Relaxed structures from a DFT study of these cases:
- Si on Zn's site with added H near the interface of amorphous Al2O3 on ZnO(11-20)
- Si on Zn's site near the interface of amorphous Al2O3 on ZnO(11-20)

They can include metastable forms and reference structures, such as a clean host or a free molecule. Learned potentials proposed many of the starting structures, and made any amorphous part.

A periodic cell (Al50O139SiZn63, charge +2), relaxed in HSE06:
253
Lattice="11.2082 0 0 0 10.4233 0 0 0 24.4161" pbc="T T T"
Zn 7.543 2.707 0.236
O 3.955 7.167 0.496
O 9.676 1.751 0.564
Zn 3.843 5.161 0.6
O 7.561 10.047 0.597
Zn 9.558 10.214 0.575
O 1.87 4.629 0.732
O 7.569 4.597 0.717
O 3.787 2.088 0.831
Zn 1.863 2.625 0.767
O 9.477 7.286 0.81
Zn 2.001 7.915 0.757
Zn 7.636 7.929 0.807
O 2.015 9.813 0.814
Zn 3.757 0.076 0.919
Zn 9.325 5.25 0.899
O 6.715 2.08 2.215
Zn 10.347 2.528 2.245
Zn 4.834 7.808 2.245
Zn 6.73 0.129 2.305
O 4.731 4.654 2.285
Zn 6.647 5.2 2.255
O 4.874 9.8 2.344
O 10.385 9.78 2.341
Zn 1.039 10.407 2.341
O 1.043 1.976 2.375
Zn 4.876 2.683 2.386
O 10.41 4.529 2.357
Zn 1.041 5.229 2.448
O 1.127 7.184 2.421
O 6.689 7.205 2.351
Zn 10.479 7.82 2.405
O 9.48 1.967 3.931
Zn 7.618 2.626 3.857
O 7.59 4.599 3.934
Zn 3.875 5.233 3.947
O 3.917 7.215 3.914
O 7.613 9.796 3.922
O 3.907 1.971 3.961
Zn 2.025 2.575 3.967
O 2.024 4.559 4.003
Zn 9.467 5.172 3.979
O 9.496 7.158 3.991
Zn 2.047 7.84 4.007
Zn 7.628 7.807 3.956
O 2.034 9.813 3.994
Zn 3.913 10.406 3.958
Zn 9.482 10.41 3.956
O 6.715 1.969 5.54
Zn 10.426 2.569 5.541
Zn 4.85 7.794 5.543
O 1.095 1.959 5.61
Zn 4.851 2.604 5.554
O 10.429 4.55 5.598
O 4.818 4.585 5.578
Zn 1.085 5.182 5.609
Zn 6.699 5.198 5.551
O 1.107 7.164 5.625
O 6.712 7.18 5.604
Zn 10.439 7.784 5.586
O 4.853 9.777 5.6
O 10.417 9.769 5.604
Zn 1.072 10.403 5.582
Zn 6.728 10.412 5.556
Zn 7.671 2.568 7.139
Zn 3.858 10.417 7.122
O 9.532 1.924 7.206
O 3.908 1.954 7.196
Zn 2.034 2.595 7.199
O 7.642 4.548 7.174
O 2.036 4.569 7.244
Zn 3.903 5.18 7.2
Zn 9.521 5.162 7.224
O 9.527 7.149 7.231
O 3.928 7.177 7.209
Zn 2.04 7.765 7.227
Zn 7.661 7.773 7.204
O 2.032 9.748 7.204
O 7.643 9.758 7.208
Zn 9.535 10.366 7.254
O 6.743 1.91 8.797
Zn 4.905 2.541 8.752
Zn 10.48 2.534 8.803
O 4.832 4.495 8.844
Zn 6.704 5.17 8.764
Zn 4.854 7.735 8.814
Zn 10.477 7.758 8.822
Zn 1.142 10.383 8.817
Zn 6.797 10.369 8.84
O 1.163 1.925 8.867
O 10.468 4.514 8.851
Zn 1.124 5.145 8.882
O 1.153 7.15 8.911
O 6.712 7.165 8.863
O 10.507 9.743 8.915
O 4.752 9.859 8.917
O 7.643 4.512 10.342
O 2.443 9.791 10.293
Si 3.991 10.333 10.326
O 3.996 1.582 10.402
O 9.576 1.851 10.436
Zn 7.723 2.538 10.371
O 3.967 7.088 10.435
O 9.542 7.09 10.415
O 7.68 9.698 10.434
Zn 2.091 2.479 10.481
O 2.068 4.46 10.498
Zn 3.921 5.119 10.463
Zn 9.519 5.1 10.477
Zn 7.679 7.729 10.482
Zn 2.134 7.776 10.464
Zn 9.555 10.281 10.583
O 4.877 9.71 11.532
O 6.78 1.843 12.031
Zn 10.589 2.436 11.996
Zn 6.785 5.102 12.021
O 10.519 4.4 12.078
O 4.876 4.456 12.119
Zn 10.452 7.603 12.068
Zn 4.857 7.772 12.077
Zn 6.705 10.239 12.124
O 1.276 1.814 12.151
Zn 4.906 2.423 12.207
Zn 1.142 5.131 12.175
O 6.712 7.097 12.239
O 1.227 7.196 12.184
O 10.456 9.577 12.269
Zn 1.022 10.342 12.579
O 8.013 4.152 13.132
O 9.22 6.548 13.2
O 2.65 9.428 13.219
O 7.955 9.316 13.298
O 9.317 1.57 13.397
O 3.635 1.665 13.438
Al 7.766 2.468 13.411
O 2.433 4.273 13.408
O 3.737 6.812 13.397
Al 4.004 5.063 13.619
Al 7.838 7.571 13.607
Al 2.252 7.753 13.57
Al 2.128 2.533 13.722
Al 9.658 4.859 13.658
Al 9.527 9.919 13.992
Al 3.76 0.053 14.144
O 0.536 2.938 14.348
O 5.43 10.083 14.329
O 0.184 5.617 14.359
O 11.172 0.27 14.548
O 6.729 2.007 14.745
Al 10.368 1.983 14.83
O 4.921 4.263 14.88
O 9.79 8.355 14.962
O 9.509 3.73 15.091
O 1.286 8.142 15.054
Al 11.025 7.118 15.194
Al 6.783 0.254 15.285
Al 1.284 4.427 15.279
O 7.435 7.226 15.277
O 8.579 0.127 15.507
O 2.612 0.287 15.593
O 2.504 2.98 15.747
O 2.756 5.567 15.713
Al 1.021 9.852 15.707
Al 6.115 3.2 15.909
Al 3.758 4.17 16.285
O 4.922 7.712 16.311
O 6.862 4.8 16.391
Al 6.259 6.49 16.462
Al 8.779 7.635 16.475
O 10.234 1.85 16.596
O 10.252 6.61 16.687
Al 10.076 3.605 16.763
Al 3.188 1.542 16.879
O 4.634 2.694 16.911
O 0.422 4.423 16.861
Al 3.455 6.766 17
O 6.329 10.376 16.959
Al 9.512 0.226 17.082
O 0.017 9.832 17.186
O 7.205 2.535 17.274
O 4.595 5.412 17.469
Al 5.043 9.112 17.619
O 1.759 6.87 17.72
O 8.948 8.925 17.716
O 3.93 0.067 17.816
O 7.384 7.007 17.753
Al 7.475 4.165 17.891
Al 0.223 5.946 17.998
O 9.198 4.328 18.122
Al 6.984 1.086 18.229
O 2.152 1.607 18.389
O 3.924 7.907 18.457
O 8.682 0.765 18.611
O 2.823 4.156 18.827
Al 11.083 9.048 18.816
Al 7.702 8.328 18.877
Al 4.543 4.508 19.03
Al 1.349 3.066 19.108
O 10.724 7.317 19.127
O 6.207 9.273 19.125
Al 2.833 0.148 19.184
O 6.301 4.135 19.205
Al 2.38 7.689 19.165
O 1.633 9.267 19.288
O 10.9 2.388 19.389
O 0.407 4.747 19.372
Al 9.995 3.946 19.74
O 6.287 1.487 19.919
Al 9.7 1.27 20.09
O 10.393 9.958 20.173
O 8.656 2.788 20.289
Al 6.986 3.117 20.54
O 2.195 6.643 20.476
O 8.174 7.786 20.471
Al 5.713 10.306 20.495
Al 9.806 6.981 20.64
O 3.914 10.326 20.641
Al 2.371 4.82 20.678
O 4.229 4.749 20.76
O 1.828 3.054 20.857
O 9.49 5.246 20.866
O 6.889 4.385 21.788
O 11.05 7.649 21.755
O 6.649 9.664 21.838
Al 10.889 9.932 21.941
O 1.391 0.175 22.009
O 10.139 1.174 21.956
Al 5.307 5.088 22.103
O 5.473 6.847 22.127
Al 1.615 7.105 22.133
Al 7.112 7.795 22.1
Al 1.667 1.975 22.19
Al 3.139 10.117 22.335
O 1.856 5.284 22.357
Al 8.679 4.95 22.47
O 2.948 8.28 22.511
O 3.314 1.573 22.712
O 8.5 6.796 22.731
O 8.804 3.314 23.079
Al 10.129 2.272 23.35
Al 4.591 7.926 23.391
O 10.178 9.231 23.426
O 0.685 2.759 23.472
O 4.639 4.167 23.483
Al 10.239 7.374 23.532
O 6.137 1.571 23.623
O 10.319 5.332 23.563
O 4.527 9.809 23.562
Al 6.372 10.159 23.609
Al 4.567 2.392 23.663
Al 0.859 5.106 23.756
O 6.405 8.247 23.788
O 0.888 6.997 23.895

A periodic cell (Al50O139SiZn63, charge +1, net moment 1 μB), relaxed in HSE06:
253
Lattice="11.2082 0 0 0 10.4233 0 0 0 24.4161" pbc="T T T"
Zn 7.55 2.712 0.248
O 3.955 7.173 0.49
O 9.672 1.758 0.561
Zn 3.842 5.169 0.603
O 7.562 10.057 0.588
Zn 9.558 10.22 0.577
O 1.87 4.635 0.728
O 7.567 4.618 0.69
O 3.79 2.093 0.827
Zn 1.867 2.634 0.77
O 9.479 7.297 0.806
Zn 2.004 7.924 0.762
Zn 7.637 7.942 0.809
O 2.01 9.824 0.794
Zn 3.752 0.083 0.924
Zn 9.322 5.264 0.908
O 6.724 2.09 2.192
Zn 10.351 2.531 2.247
Zn 6.649 5.204 2.246
Zn 4.837 7.813 2.249
Zn 6.732 0.137 2.304
O 10.411 4.532 2.347
O 4.735 4.657 2.276
O 6.691 7.209 2.341
O 4.877 9.805 2.335
O 10.387 9.784 2.331
Zn 1.042 10.409 2.339
O 1.045 1.977 2.367
Zn 4.881 2.688 2.388
O 1.13 7.189 2.413
Zn 10.482 7.826 2.411
Zn 1.041 5.234 2.451
O 3.911 1.968 3.948
O 9.48 1.965 3.92
Zn 7.619 2.625 3.855
O 7.59 4.598 3.917
Zn 3.878 5.231 3.947
O 3.919 7.213 3.904
O 7.613 9.796 3.907
Zn 2.028 2.572 3.967
O 2.026 4.556 3.992
Zn 9.467 5.17 3.981
O 9.497 7.155 3.982
Zn 2.049 7.837 4.01
Zn 7.629 7.806 3.956
O 2.035 9.811 3.98
Zn 3.915 10.403 3.962
Zn 9.484 10.409 3.957
O 6.715 1.961 5.522
Zn 10.426 2.56 5.54
Zn 6.7 5.189 5.546
Zn 4.849 7.785 5.545
O 1.096 1.949 5.597
Zn 4.851 2.595 5.554
O 10.43 4.54 5.586
O 4.819 4.576 5.566
Zn 1.087 5.173 5.609
O 1.107 7.155 5.614
O 6.712 7.171 5.591
Zn 10.438 7.775 5.588
O 4.853 9.769 5.593
O 10.418 9.76 5.591
Zn 1.075 10.393 5.582
Zn 6.728 10.404 5.553
Zn 7.667 2.554 7.134
Zn 3.861 10.403 7.125
O 3.908 1.941 7.188
O 9.528 1.909 7.195
Zn 2.034 2.583 7.192
O 7.642 4.535 7.164
O 2.038 4.556 7.237
Zn 9.522 5.148 7.22
Zn 3.906 5.17 7.196
O 9.525 7.135 7.224
O 3.927 7.166 7.202
Zn 2.038 7.752 7.224
Zn 7.657 7.76 7.2
O 2.033 9.736 7.201
O 7.639 9.745 7.198
Zn 9.534 10.352 7.248
Zn 4.901 2.532 8.746
O 6.737 1.893 8.79
Zn 10.477 2.519 8.792
O 4.832 4.485 8.841
O 10.47 4.499 8.846
Zn 6.705 5.158 8.757
Zn 4.85 7.723 8.811
Zn 10.475 7.743 8.817
Zn 1.14 10.369 8.812
Zn 6.79 10.352 8.831
O 1.16 1.91 8.857
Zn 1.125 5.136 8.875
O 1.153 7.14 8.908
O 6.71 7.153 8.859
O 10.505 9.728 8.909
O 4.734 9.845 8.931
O 7.643 4.503 10.342
O 2.426 9.794 10.334
Si 3.984 10.326 10.34
O 3.994 1.575 10.412
O 9.57 1.839 10.43
Zn 7.718 2.528 10.357
O 3.969 7.083 10.443
O 9.543 7.077 10.42
O 7.679 9.686 10.429
Zn 2.093 2.485 10.454
O 2.065 4.461 10.504
Zn 3.923 5.113 10.455
Zn 9.523 5.088 10.468
Zn 7.679 7.716 10.47
Zn 2.133 7.759 10.459
Zn 9.555 10.27 10.568
O 4.875 9.71 11.549
O 6.78 1.841 12.034
Zn 10.579 2.429 11.981
Zn 6.783 5.099 12.011
O 1.271 1.814 12.133
O 10.516 4.393 12.087
O 4.875 4.451 12.124
Zn 10.456 7.604 12.058
Zn 4.862 7.767 12.077
Zn 6.716 10.239 12.107
Zn 4.898 2.416 12.184
Zn 1.14 5.134 12.171
O 1.23 7.197 12.196
O 6.718 7.093 12.251
O 10.464 9.579 12.271
Zn 1.058 10.317 12.479
O 8.007 4.159 13.145
O 9.235 6.556 13.224
O 2.651 9.431 13.234
O 7.955 9.323 13.306
O 9.315 1.575 13.403
O 3.629 1.671 13.443
Al 7.762 2.471 13.408
O 2.431 4.272 13.42
O 3.742 6.811 13.41
Al 4.008 5.059 13.617
Al 7.841 7.576 13.608
Al 2.257 7.754 13.577
Al 2.111 2.529 13.673
Al 9.658 4.859 13.659
Al 9.535 9.928 13.99
Al 3.753 0.062 14.156
O 0.55 2.929 14.36
O 0.192 5.609 14.367
O 5.418 10.088 14.36
O 11.161 0.277 14.56
O 6.732 2.013 14.751
Al 10.374 1.982 14.831
O 4.92 4.268 14.89
O 9.795 8.367 14.974
O 9.516 3.733 15.095
O 1.286 8.141 15.06
Al 11.022 7.116 15.183
Al 6.783 0.259 15.289
Al 1.296 4.419 15.286
O 7.439 7.24 15.282
O 8.576 0.129 15.515
O 2.608 0.293 15.606
O 2.758 5.574 15.726
Al 1.017 9.856 15.698
O 2.503 2.993 15.793
Al 6.117 3.208 15.909
Al 3.762 4.178 16.296
O 4.926 7.719 16.32
O 6.862 4.811 16.394
Al 6.265 6.502 16.462
Al 8.788 7.648 16.472
O 10.233 1.856 16.602
O 10.254 6.614 16.686
Al 10.077 3.611 16.764
Al 3.183 1.558 16.883
O 4.644 2.703 16.927
O 0.422 4.426 16.87
Al 3.454 6.772 17.003
O 6.335 10.384 16.97
Al 9.515 0.232 17.08
O 0.019 9.838 17.188
O 7.213 2.548 17.276
O 4.596 5.422 17.481
Al 5.042 9.122 17.621
O 1.758 6.874 17.726
O 8.955 8.929 17.726
O 3.934 0.08 17.823
O 7.388 7.011 17.757
Al 7.476 4.178 17.893
Al 0.222 5.95 17.996
O 9.2 4.337 18.125
Al 6.99 1.101 18.229
O 2.152 1.613 18.402
O 3.918 7.92 18.458
O 8.684 0.77 18.613
O 2.823 4.164 18.837
Al 11.077 9.052 18.813
Al 7.702 8.333 18.878
Al 4.545 4.511 19.034
Al 1.348 3.074 19.109
O 10.723 7.32 19.13
O 6.204 9.27 19.131
Al 2.832 0.151 19.186
O 6.304 4.142 19.21
Al 2.376 7.697 19.168
O 1.629 9.273 19.293
O 10.9 2.395 19.393
O 0.406 4.754 19.378
Al 9.994 3.953 19.743
O 6.289 1.493 19.92
Al 9.7 1.275 20.09
O 10.393 9.964 20.174
O 8.656 2.793 20.29
Al 6.988 3.124 20.545
O 2.198 6.649 20.479
O 8.174 7.793 20.472
Al 5.712 10.312 20.494
Al 9.805 6.985 20.644
O 3.914 10.331 20.644
Al 2.372 4.826 20.679
O 4.232 4.754 20.764
O 1.826 3.062 20.86
O 9.487 5.25 20.871
O 6.89 4.393 21.79
O 11.051 7.655 21.754
O 6.651 9.672 21.835
Al 10.89 9.937 21.941
O 1.391 0.182 22.008
O 10.139 1.179 21.955
Al 5.308 5.095 22.106
O 5.475 6.855 22.125
Al 1.616 7.111 22.135
Al 7.114 7.804 22.101
Al 1.667 1.982 22.191
Al 3.139 10.124 22.339
O 1.853 5.29 22.356
Al 8.679 4.957 22.482
O 2.948 8.288 22.509
O 3.314 1.581 22.71
O 8.503 6.806 22.729
O 8.804 3.316 23.073
Al 10.129 2.277 23.351
Al 4.592 7.934 23.391
O 10.178 9.239 23.423
O 0.683 2.766 23.471
O 4.637 4.173 23.481
Al 10.241 7.383 23.533
O 6.138 1.58 23.61
O 10.317 5.34 23.563
O 4.528 9.817 23.559
Al 6.371 10.169 23.607
Al 4.568 2.398 23.662
Al 0.857 5.113 23.758
O 6.406 8.255 23.784
O 0.889 7.005 23.893

A periodic cell (Al50HO139SiZn63, charge +3), relaxed in r2SCAN:
254
Lattice="11.2082 0 0 0 10.4233 0 0 0 24.4161" pbc="T T T"
Zn 7.528 2.687 0.24
O 3.926 7.153 0.511
O 9.615 1.732 0.582
Zn 3.808 5.152 0.617
O 7.539 10.042 0.626
Zn 9.526 10.198 0.595
O 7.538 4.582 0.721
O 3.756 2.076 0.85
Zn 1.834 2.608 0.776
O 1.846 4.619 0.756
O 9.446 7.275 0.847
Zn 1.981 7.915 0.768
Zn 7.614 7.93 0.838
O 1.987 9.812 0.812
Zn 3.732 0.072 0.94
Zn 9.287 5.243 0.929
O 6.679 2.072 2.216
Zn 10.297 2.519 2.237
Zn 6.609 5.194 2.247
Zn 4.799 7.799 2.232
Zn 6.697 0.124 2.318
O 4.701 4.644 2.298
Zn 1 10.401 2.333
O 0.989 1.962 2.373
Zn 4.847 2.679 2.389
O 10.378 4.513 2.379
O 1.092 7.172 2.421
O 6.649 7.191 2.368
Zn 10.452 7.812 2.426
O 4.848 9.785 2.364
O 10.353 9.768 2.359
Zn 1.003 5.221 2.451
O 9.422 1.961 3.922
Zn 1.979 2.568 3.938
Zn 7.568 2.627 3.85
O 7.543 4.596 3.942
Zn 3.836 5.229 3.939
O 3.873 7.204 3.896
O 7.571 9.784 3.938
O 3.854 1.96 3.951
O 1.993 4.546 3.999
Zn 9.415 5.166 3.972
O 9.445 7.146 4
Zn 2.011 7.841 3.99
Zn 7.585 7.801 3.96
O 1.995 9.805 3.99
Zn 3.869 10.403 3.952
Zn 9.435 10.411 3.951
O 6.654 1.966 5.533
Zn 4.801 2.601 5.521
Zn 10.365 2.575 5.51
Zn 6.644 5.202 5.542
Zn 4.808 7.813 5.486
Zn 6.677 10.416 5.549
O 1.023 1.946 5.563
O 4.774 4.576 5.576
O 10.38 4.551 5.601
Zn 1.026 5.193 5.558
O 1.055 7.166 5.603
O 6.657 7.181 5.622
Zn 10.394 7.788 5.569
O 4.804 9.782 5.607
O 10.364 9.764 5.603
Zn 1.013 10.399 5.554
Zn 3.82 0.007 7.13
Zn 1.974 2.576 7.116
Zn 7.594 2.567 7.126
O 3.838 7.16 7.133
O 9.441 1.923 7.157
O 3.854 1.971 7.181
O 1.985 4.542 7.189
O 7.582 4.544 7.172
Zn 3.831 5.171 7.163
Zn 9.444 5.18 7.191
O 9.48 7.158 7.222
Zn 1.978 7.816 7.179
Zn 7.637 7.807 7.18
O 1.985 9.783 7.198
O 7.575 9.778 7.223
Zn 9.47 10.376 7.229
Zn 4.918 7.579 8.607
Zn 4.877 2.646 8.658
Zn 0.982 5.149 8.709
Zn 1.11 0.012 8.797
O 6.662 1.94 8.816
O 1.024 1.995 8.777
Zn 10.325 2.545 8.754
O 10.367 4.52 8.844
Zn 6.71 5.173 8.776
O 1.066 7.143 8.813
Zn 10.417 7.81 8.795
Zn 6.691 10.395 8.839
O 4.792 4.657 8.853
O 6.736 7.167 8.884
O 4.694 9.759 8.878
O 10.471 9.783 8.886
Zn 1.88 2.757 10.286
Si 3.904 9.448 10.298
O 2.372 9.994 10.332
O 9.438 1.871 10.395
O 3.841 2.488 10.389
Zn 7.576 2.571 10.431
O 7.605 4.546 10.383
Zn 2.041 7.069 10.438
O 9.518 7.125 10.413
O 3.863 7.762 10.371
O 7.625 9.756 10.421
O 2.018 4.852 10.464
Zn 9.484 5.132 10.488
Zn 7.664 7.799 10.489
Zn 9.507 10.306 10.533
Zn 3.998 4.607 10.634
H 4.053 1.804 11.039
O 4.887 9.777 11.549
O 1.198 1.87 11.916
Zn 10.495 2.405 11.905
Zn 10.439 7.698 12.03
Zn 1.239 10.281 12.019
O 10.489 4.366 12.074
Zn 6.816 5.189 12.063
Zn 6.711 10.355 12.119
O 6.767 1.936 12.176
O 1.196 7.232 12.222
O 10.563 9.671 12.161
O 4.939 4.666 12.306
Zn 1.047 5.179 12.316
O 6.748 7.177 12.289
Zn 4.972 7.933 12.349
Zn 5.179 2.783 13.145
O 2.498 4.246 13.224
O 8.009 4.196 13.182
O 9.257 6.55 13.176
O 8.056 9.369 13.197
O 2.664 9.522 13.173
Al 2.066 2.545 13.336
O 9.386 1.554 13.415
O 3.596 1.696 13.402
O 3.734 6.928 13.408
Al 7.881 2.503 13.497
Al 2.259 7.875 13.533
Al 7.934 7.647 13.591
Al 9.662 4.862 13.659
Al 3.894 5.186 13.802
Al 9.628 10.008 13.897
Al 3.728 0.113 14.181
O 0.69 2.883 14.347
O 0.258 5.544 14.342
O 5.424 10.117 14.329
O 11.19 0.293 14.596
O 6.78 2.02 14.798
Al 10.492 1.975 14.847
O 4.894 4.059 14.818
O 9.957 8.376 14.78
O 9.557 3.675 15.05
Al 11.165 7.089 15.127
O 1.385 8.155 15.071
Al 6.782 0.242 15.33
O 7.56 7.383 15.322
Al 1.295 4.295 15.392
O 8.571 0.007 15.5
O 2.889 5.511 15.527
O 2.634 0.288 15.652
Al 1.031 9.867 15.723
Al 6.216 3.199 16.024
O 2.443 3.025 16.106
Al 3.813 4.081 16.336
O 6.837 4.876 16.258
O 4.998 7.705 16.292
Al 9.019 7.859 16.266
Al 6.375 6.58 16.415
O 10.195 1.827 16.594
O 10.322 6.703 16.608
Al 9.933 3.57 16.808
O 4.724 2.603 16.921
O 0.294 4.419 16.851
O 6.321 0.072 17.012
Al 3.187 1.53 16.981
Al 3.499 6.731 16.963
Al 9.473 0.215 17.096
O 11.145 9.755 17.186
O 7.348 2.755 17.351
O 4.517 5.325 17.48
O 1.78 6.755 17.663
O 8.746 8.834 17.672
Al 5.043 9.126 17.661
O 3.926 0.048 17.881
Al 7.428 4.634 17.948
Al 0.179 5.914 17.987
O 7.223 6.621 17.993
Al 7.026 1.257 18.224
O 9.19 4.477 18.15
O 3.909 7.861 18.392
O 2.134 1.551 18.49
O 8.679 0.751 18.608
O 2.802 4.109 18.917
Al 7.627 8.127 18.882
Al 11.127 9.036 18.859
Al 4.504 4.516 19.103
O 10.71 7.307 19.102
Al 2.376 7.607 19.123
O 6.173 9.137 19.132
Al 1.327 3.035 19.152
O 6.261 4.18 19.228
Al 2.837 0.107 19.26
O 10.858 2.39 19.345
O 1.657 9.2 19.276
O 0.399 4.743 19.384
Al 9.977 3.959 19.751
O 6.287 1.484 19.901
Al 9.688 1.267 20.099
O 10.399 9.954 20.167
O 8.647 2.79 20.296
Al 6.977 3.14 20.531
O 2.18 6.621 20.478
O 8.18 7.748 20.492
Al 5.746 10.269 20.471
Al 9.819 6.973 20.645
Al 2.333 4.791 20.721
O 3.943 10.284 20.676
O 4.195 4.737 20.831
O 1.742 3.04 20.914
O 9.496 5.245 20.903
O 6.886 4.392 21.804
O 11.048 7.683 21.751
O 6.66 9.653 21.847
O 1.388 0.137 22.003
O 10.133 1.153 21.96
Al 10.878 9.895 21.952
Al 5.301 5.083 22.145
O 5.468 6.844 22.142
Al 1.607 7.107 22.14
Al 7.11 7.787 22.126
Al 1.638 1.939 22.228
O 1.825 5.287 22.386
Al 3.144 10.101 22.359
Al 8.665 4.944 22.502
O 2.942 8.264 22.531
O 3.3 1.559 22.727
O 8.492 6.795 22.774
O 8.788 3.298 23.091
Al 10.103 2.243 23.367
Al 4.581 7.913 23.41
O 10.147 9.223 23.45
O 0.659 2.705 23.52
O 4.632 4.162 23.525
O 6.123 1.565 23.638
O 10.294 5.324 23.601
Al 10.206 7.372 23.566
O 4.517 9.799 23.593
Al 6.36 10.155 23.623
Al 4.549 2.384 23.682
Al 0.834 5.122 23.792
O 6.393 8.239 23.814
O 0.856 7.008 23.912
